DFT results

When nitrogen migrating across site 26 along the Si²⁺-B-Si⁴⁺ bridge in +7.0%-strained Si(001)/SiO₂ interface model B (bridging O replaced by B, Si-O-Si angle of 153°) is calculated with PET-MAD (a learned potential), the energy change ΔE of the diffusion jump is -0.256 eV and the migration barrier is 2.59 eV.

We ran r2SCAN (VASP, relaxed) on a-Y₀.₃₃Si₀.₆₇/Si (contact sample 4, dopant: As_Si, plane 1, site 1, NN: 4 Si) and found that its segregation energy relative to the bulk is -0.57 eV, its change in electron barrier height (ΔΦB,n) is -0.273 eV and its dopant-induced volume change ΔV is 5.24 Å³.

When S migration along O-Si⁴⁺-O at the Si(001)/SiO₂ interface under +6.0% strain (model B, around site 21, Si-O-Si angles 150° and 141°) is calculated with PET-MAD (a learned potential), the energy change ΔE of the diffusion jump is -0.539 eV and the migration barrier is 1.50 eV.

When CF₂ insertion into H₃Si-NH₂ is calculated with HSE06 (PySCF), the binding energy Eb of the complex is -14.04 kJ/mol, the E(TS) − E(separated reactants) for insertion is 5.93 kJ/mol and the reaction energy E_rxn is -179.25 kJ/mol.

We ran PET-MAD (a learned potential) on O hopping along Si⁰-Si¹⁺-CH2(for O) at a Si(111)/SiO2 interface, model E (entry 21: Si-Si 2.38 Å, Si-O-Si 127°) at -1.5% strain with charge +1 and found that its energy change ΔE of the diffusion jump is 1.95 eV and its migration barrier is 3.98 eV.

We ran PET-MAD (a learned potential) on the elementary diffusion step of tellurium along an O-Si⁴⁺-O linkage in amorphous SiO₂ (structure C, around site 38, Si-O-Si bridging angles 127° and 138°) and found that its energy change ΔE of the diffusion jump is -1.71 eV and its migration barrier is 0.46 eV.

We ran the mean of r2SCAN and BEEF-vdW on O* on strained Ir(111) (ε = +2.6%) and found that its Ead of O at 1/4 ML coverage is -1.81 eV, its Φ(1/4 ML) − Φ(clean) is 0.10 eV, its O–surface stretching frequency at 1/4 ML is 435 cm⁻¹ and its surface–subsurface layer swap energy with adsorbed O is 0.00 eV atom⁻¹.

When Se substituted for Ge in an amorphous Ti₀.₅₀(Si,Ge)0.50 contact layer on Si₀.₅Ge₀.₅ (wide sample 7, site 12, 4 Ti and 2 Ge neighbors) is calculated with a tunnelling model on r2SCAN (our DFT code, on VASP's structure), the log₁₀ of contact resistivity ρc in Ω-cm² is -8.83.

When Σ9(221) Co with S_i at GB site 1 is calculated with r2SCAN (our DFT code), the segregation energy normalized by the number of defects is -0.671 eV and the boundary energy γ is 0.707 J/m^2.

When Si hopping along Si⁰-Si³⁺-O at a rough Si(001)/SiO2 interface (entry 25: Si-Si 2.37 Å, Si-O-Si 141°) is calculated with HSE, the E_f (relative to the atom in c-Si) is 3.50 eV, the energy change ΔE of the diffusion jump is 0.0427 eV and the migration barrier is 1.55 eV.

We ran PET-MAD (a learned potential) on the O-Sc-O migration pathway of Ga at a thick Si(001)–SiO₂ interface with Sc in place of Si⁴⁺ (structural model C, 132° and 138° Si-O-Si angles around site 4) and found that its energy change ΔE of the diffusion jump is -0.503 eV and its migration barrier is 0.211 eV.

We ran r²SCAN on a-Ni₀.₅₀Si₀.₅₀/Si (contact sample 4, dopant: Sn_Si, plane 4, site 3, NN: 4 Si) and found that its dopant-induced volume change ΔV is 7.19 Å³, its post-dopant-removal residual energy is 0.00092 eV and its magnitude of the residual volume change ΔV_res after dopant removal is 0.16 Å³.

When the Cu Σ5(100) twist GB containing a vacancy at the expanded site is calculated with r²SCAN, the segregation energy normalized by the number of defects is -0.747 eV, the boundary energy γ is 1.04 J/m^2 and the grain boundary excess volume is 0.428 angstrom.

When the W Σ7(123) GB with interstitial B at site 1 is calculated with PET-MAD (a learned potential, grain ang: 16, relaxed ang: 12), the segregation energy normalized by the number of defects is -3.10 eV, the boundary energy γ is -0.368 J/m^2 and the grain boundary excess volume is 0.480 angstrom.

We ran PET-MAD (a learned potential) on carbon moving along Si(I)–Si(I)–O at the -5.0%-strained interface between (110) silicon and SiO₂ (model D, entry 20 with Si–Si bond length of 2.33 Å and Si–O–Si bond angle of 130°) and found that its E_f (relative to the atom in c-Si) is 1.77 eV and its migration barrier is 2.14 eV.

We ran r2SCAN (our DFT code, unrelaxed) on the arsenic impurity occupying silicon site 1 in plane 2, surrounded by 4 Si, at an amorphous Ti₀.₅₀Si₀.₅₀ contact on silicon (wide sample 3) and found that its segregation energy relative to the bulk is -0.464 eV and its change in electron barrier height (ΔΦB,n) is -0.0478 eV.

We ran HSE06 + spin-orbit coupling on gallium substituted for silicon at site 6 (next to 2 Ti and 4 Si) in atomic layer 2 of wide sample 3 of an amorphous Ti₀.₅₀Si₀.₅₀ contact on silicon and found that its segregation energy relative to the bulk is -1.33 eV and its change in electron barrier height (ΔΦB,n) is 0.0694 eV.

We ran kinetic Monte Carlo on r2SCAN (our DFT code) on O adsorbed on monolayer Pd on Au(111) after exposure to 1000 L of O₂ at 200 K and found that its O coverage is 0.26 ML.

When a Σ5(310) grain boundary in tungsten with hydrogen segregated to interstitial site 1 is calculated with PET-MAD (a learned potential), the segregation energy normalized by the number of defects is -1.05 eV, the boundary energy γ is 1.09 J/m^2 and the grain boundary excess volume is 0.393 angstrom.

When S-doped a-Ti₀.₅₀Ge₀.₅₀/Ge contact sample 3 (dopant on Ge site 4, layer 1, coordination: 2 Ti + 3 Ge) is calculated with HSE06 + spin-orbit coupling, the segregation energy relative to the bulk is -2.20 eV and the change in electron barrier height (ΔΦB,n) is -0.318 eV.

When the As-on-Ge defect in atomic layer 5 (site 3, next to 3 Ge and 1 Si atoms) of the Si₀.₅Ge₀.₅/amorphous Ti₀.₅₀(Si,Ge)0.50 junction, sample 9 is calculated with a tunnelling model on r2SCAN (VASP, relaxed), the log₁₀ of contact resistivity ρc in Ω-cm² is -9.55.

When a Σ13(510) Cu grain boundary with S at interstitial site 1 and vacancies at both the spacious site and the tight site is calculated with r2SCAN (our DFT code, on a learned potential's structure), the specific GB resistivity γ is 0.5138 fΩ m².

When Al_Si in the film at the a-Ti₀.₅₀Si₀.₅₀/Si interface (sample 6, site 1, neighbors: 2 Ti, 4 Si) is calculated with PET-MAD (a learned potential, unrelaxed), the segregation energy relative to the bulk is -0.579 eV.

When a Σ3 (110) twist grain boundary in Mo with substitutional S at the tight site is calculated with r2SCAN (CP2K, on a learned potential's structure), the specific GB resistivity γ is 0.9661 fΩ m².